First-principles data

Q: What does HSE06 ΔSCF on r2SCAN+rVV10 geometries give for an O atom (bonded to O and Al of the surface; accepting an H bond from O) of adsorbed atomic O on amorphous Al2O3 with 7.2 OH per nm² (coverage 0.90 per nm²) (remark: one small patch, and a learned potential made the glass; the surface is metastable, as it has a lower form; at best metastable, as a reacted form is lower; a bond of the surface opens; less sure, as electrons probably drifted into a level that the hole pulls down)?
A: The O 1s binding energy (referenced to the vacuum level of the adsorbate-free surface, calibrated to one measured line) is 537.69 eV and the O 1s binding energy shift relative to the substrate peak is 1.70 eV.

Q: What does r2SCAN ΔSCF on r2SCAN+rVV10 geometries give for an O atom (bonded to C, and to Hf of the surface) of intact adsorbed EtCOOH on am-HfO2 with a surface OH concentration of 6.7 per nm² (at a coverage of 0.84/nm²) (remark: its lab check passed, but had no case like this; one small patch, and a learned potential made the glass)?
A: The O 1s binding energy (referenced to the vacuum level of the adsorbate-free surface, calibrated to one measured line) is 537.32 eV, the O 1s binding energy shift relative to the substrate peak is 2.97 eV, the O 1s core-level shift excluding final-state screening, relative to the same line of the substrate is 1.77 eV and the final-state contribution to the O 1s core-level shift relative to the substrate peak is 1.20 eV.

Task: estimate the r2SCAN ΔSCF on r2SCAN+rVV10 geometries result for a surface O atom (bonded to Si, and to Si of the adsorbate; 0.1 Å above the adsorbate-free surface's top heavy atom) beside the adsorbed product of the step O-Si(SiCl3)Cl2* + H → O-Si(SiCl3)Cl* + HCl (earlier: Si2Cl6 binds at O-H and loses Cl as HCl; SiCl3 = trichlorosilyl) on α-cristobalite SiO2(101) surface with 4.9 single silanol groups per nm² (at a coverage of 0.61/nm²) (remark: its lab check passed, but had no case like this; the product may have lower forms).
Answer: O 1s binding energy (referenced to the vacuum level of the adsorbate-free surface, calibrated to one measured line) 537.94 eV, O 1s binding energy shift relative to the substrate peak -0.03 eV, O 1s core-level shift excluding final-state screening, relative to the same line of the substrate 0.30 eV and final-state contribution to the O 1s core-level shift relative to the substrate peak -0.33 eV